Task: estimate the r2SCAN+D3(BJ) result for LaFBrI (space group R3m).
Answer: calculated largest E_g near the Fermi energy 3.287 eV and calculated gap between the highest occupied and lowest unoccupied levels 3.287 eV

Q: What does HSE give for MgCd2SeTe2 (space group Imm2)?
A: The calculated largest E_g near the Fermi energy is 1.810 eV and the calculated gap between the highest occupied and lowest unoccupied levels is 1.810 eV.

Q: What does HSE give for KPO2H2 (space group C2/c)?
A: The calculated largest E_g near the Fermi energy is 6.670 eV and the calculated gap between the highest occupied and lowest unoccupied levels is 6.670 eV.

Task: estimate the HISS result for Ti substituting for Sb in a sheet of SbBO3 (1 in 6).
Answer: calculated largest E_g near the Fermi energy 4.655 eV, calculated gap between the highest occupied and lowest unoccupied levels 4.655 eV, net spin magnetization integrated over the cell 1 μ_B and maximum local spin moment 0.694 μ_B